Calculated properties

1. Al3Pt2 in P-3m1, No. 164, neutral Pt antisite on the Al site (11-fold site), 45-atom supercell: SCAN density of states N(E) averaged over approximately EF ± 0.4 eV 0.235 states/eV per atom
2. Ba2CuF6 in Cmce: r²SCAN0 maximum local spin moment 0.836 μB